Calculated properties

According to r²SCAN+rVV10, antipolar orthorhombic (Pbca) ZrO2 with Ti on 6.25% of the cation sites (clamped to the polar phase's (111) plane at -2% biaxial strain, in its own lowest orientation, one quasi-random Zr30Ti2O64 cell) has a mean atomic charge of Ti from Bader analysis of 2.36 e, a mean atomic charge of Zr from Bader analysis of 2.69 e and a mean atomic charge of O from Bader analysis of -1.33 e. According to r²SCAN+rVV10, Hf0.5Zr0.5O2 in the tetragonal P42/nmc phase with 6.25% titanium substitution on the cation sublattice (Hf15Zr15Ti2O64 SQS supercell, one configuration, matched to the polar phase's (111) plane at +1% biaxial strain, own lowest-energy orientation) has a mean atomic charge of Ti from Bader analysis of 2.35 e, a mean atomic charge of Hf from Bader analysis of 2.73 e, a mean atomic charge of Zr from Bader analysis of 2.70 e and a mean atomic charge of O from Bader analysis of -1.35 e. At the r²SCAN+rVV10 level, polar orthorhombic (Pca21) ZrO2 with Ti on 12.5% of the cation sites ((001) film at +2% biaxial strain, one quasi-random Zr28Ti4O64 cell) (remark: the polar phase is strongly distorted) shows a mean atomic charge of Ti from Bader analysis of 2.36 e, a mean atomic charge of Zr from Bader analysis of 2.69 e and a mean atomic charge of O from Bader analysis of -1.32 e. According to r2SCAN, Ti3SiC2 in P63/mmc has a ⟨q_Bader⟩ (Ti) of 1.63 e, a ⟨q_Bader⟩ (Si) of -1.05 e and a ⟨q_Bader⟩ (C) of -1.92 e. At the r²SCAN+rVV10 level, Ti-doped m-HfO2 (P21/c), 6.25 cat% Ti (Hf30Ti2O64 SQS supercell, one configuration, matched to the polar phase's (111) plane at 0% biaxial strain, own lowest-energy orientation) (remark: the monoclinic phase is strongly distorted) shows a mean atomic charge of Ti from Bader analysis of 2.37 e, a mean atomic charge of Hf from Bader analysis of 2.73 e and a mean atomic charge of O from Bader analysis of -1.35 e. According to r²SCAN+rVV10, Ti-doped m-HfO2 (P21/c), 12.5 cat% Ti (Hf28Ti4O64 SQS supercell, one configuration, matched to the polar phase's (001) plane at -2% biaxial strain, own lowest-energy orientation) has a mean atomic charge of Ti from Bader analysis of 2.35 e, a mean atomic charge of Hf from Bader analysis of 2.71 e and a mean atomic charge of O from Bader analysis of -1.33 e.